Calculated properties

Ru(dmbd)(CO) adsorbed on Ru(10-11), dmbd: 2,3-dimethylbutadiene / RPBE//rev-vdW-DF2 (remark: the same calculation in rev-vdW-DF2 missed its lab check) / ΔE_f [Ru(s), CH4(g), H2O(g), H2(g) reference] 7.43 eV
flake-C10 adsorbed on Mo(110), flake-C10: two fused rings of six bare carbon atoms / optB88-vdW//rev-vdW-DF2 (remark: the same calculation in rev-vdW-DF2 missed its lab check) / E_f (vs. CH4(g), H2(g)) 13.09 eV
RhOCp adsorbed on Rh(111) / rev-vdW-DF2 (remark: this method missed its lab check) / ΔE_f [Rh(s), CH4(g), H2O(g), H2(g) reference] 5.56 eV
F on O's site in amorphous InGaZnO4, at an O site originally bonded to Ga at 1.83 Å, Zn at 1.93 Å, Zn at 1.96 Å, Fermi level at the conduction band minimum, against ½F2 and ½O2 / hybrid DFT (HSE06) (remark: a learned potential made the glass; not checked against measurements; one site in one model; the ion has left its site, so it's more like an interstitial near a neutral vacancy) / E_f (q = -1) 0.64 eV
AlH adsorbed on Cu(111) / rev-vdW-DF2 (remark: this method missed its lab check) / formation energy referenced to solid aluminum and H2 gas -0.21 eV
interstitial H2O (molecular or as 2 OH) in a-In-Ga-Zn-O with In:Ga:Zn = 2:1:1, at a site beside a void where it rests at charge 0 as two hydroxyls, with O bonded to Zn at 2.07 Å, In at 2.16 Å, In at 2.55 Å, and O bonded to Zn at 1.99 Å, In at 2.10 Å, Fermi level at the conduction band minimum, against water vapour / DFT (r2SCAN) (remark: a learned potential made the glass; not checked against measurements, and a related check on crystals missed; without dispersion; one site in one model; includes a lasting rearrangement of the glass) / E_f (q = 0) -1.27 eV
V_O filled by two H in amorphous In-Ga-O, In:Ga = 1:2, mean over sites, Fermi level at the conduction band minimum, against ½O2 and ½H2 / DFT (r2SCAN) (remark: a learned potential made the glass; not checked against measurements) / E_f (q = +2) 2.87 eV / E_f (q = 0) 4.05 eV
interstitial O near the a-HfO2/a-InGaZn4O7 interface, 2.8 Å into the amorphous InGaZn4O7 from interface 1, bonded to 1 In + 1 O + 1 Zn at charge +1, bonded to 1 Ga + 3 Zn at charge -2, Fermi level at the VBM of amorphous InGaZn4O7, against O2 molecules / HISS (remark: one site in one model; not checked against measurements) / E_f (q = +1) -0.52 eV / E_f (q = 0) 0.77 eV
BO* on Si-terminated PtSi(011) (setting with b < a < c) / r2SCAN+rVV10//rev-vdW-DF2 (remark: the same calculation in rev-vdW-DF2 missed its lab check) / formation energy taking BH3(g), H2O(g) and H2(g) as reference states -1.75 eV
Al(C2H5)(acac) adsorbed on Al/Ir-terminated IrAl(110), acac: acetylacetonate / r2SCAN+rVV10//rev-vdW-DF2 (remark: the same calculation in rev-vdW-DF2 missed its lab check) / ΔE_f [Al(s), CH4(g), H2O(g), H2(g) reference] 2.87 eV
CHNCH_ads on iridium (111) / RPBE//rev-vdW-DF2 (remark: the same calculation in rev-vdW-DF2 missed its lab check) / formation energy taking CH4(g), NH3(g) and H2(g) as reference states 3.88 eV
V_O near the a-SiO2/a-InGaZnO4 interface, model 2, 1.3 Å into the amorphous InGaZnO4 from interface 2, at a site bonded to 2 In + 1 Zn, Fermi level at the VBM of amorphous InGaZnO4, against O2 molecules / hybrid DFT (HSE06) (remark: one site in one model; not checked against measurements) / E_f (q = 0) 3.24 eV